Computed values

At the harmonic transition-state theory on RPBE//rev-vdW-DF2 level, CCHCHCCCH2CH2CO* dissociation into CH2CH2CCCHCHC* and CO* on Ir(211) shows a log10 of the forward rate constant in s⁻¹ at 200 °C of 7.9, a log10 of the forward rate constant in s⁻¹ at 300 °C of 8.9, a log10 of the forward rate constant in s⁻¹ at 400 °C of 9.7 and a log10 k_b (s⁻¹ per site, unit coverages) at 300 °C of 4.9.
At the r²SCAN+rVV10 level, a Cl atom (in Cl2OV; bonded to V; one of 2 alike) of the adsorbed product of the step O-H* + VOCl3 → O-VOCl2* + HCl on α-cristobalite SiO2(101) with 4.9 single silanols per nm² (coverage 0.61 per nm²) (remark: the product may have lower forms) shows a bonded Cl–V distance of 2.14 angstrom and a vertical distance above the highest heavy atom of the adsorbate-free surface of 3.1 angstrom.